Crystal, Symmetry, Theory, Atomic moment of Ce leaving out the 4f moments on Dy and Tm [Bohr magnetons]
CeDy2TmN4, P2/m, r2SCAN, 0.42